Calculated properties

formula; symmetry; system; functional; cell volume per atom [Å^3/atom]
orthorhombic MnFeRu2; Pmm2; -; r2SCAN meta-GGA; 13.0
tetragonal Y2Ge3N4; I4/mmm; -; r2SCAN meta-GGA; 13.6
orthorhombic Cs4CuAu3Ge4S16; Cmmm; -; r2SCAN meta-GGA; 34.1
monoclinic Al6ON3; C2/m; -; r2SCAN meta-GGA; 11.9
orthorhombic VCrPt4; Pmmn; -; GGA-PBEsol; 14.1
BaPbCr2O5; P2; -; r2SCAN+U; 15.2
WSb2Se5; R3m; -; r2SCAN+rVV10; 26.8
Co3FeF12; P-1; -; r2SCAN+U; 14.5
monoclinic RbNaZn2Se3; C2/c; non-spin-polarized; r2SCAN meta-GGA; 27.8
tetragonal Ag3InHfO5; P4mm; -; r2SCAN meta-GGA; 14.5
rhombohedral Ni3SiO5; R-3m; -; r2SCAN+U; 9.4
orthorhombic SrHgSb2O7; Imma; -; HSE06 hybrid DFT; 13.1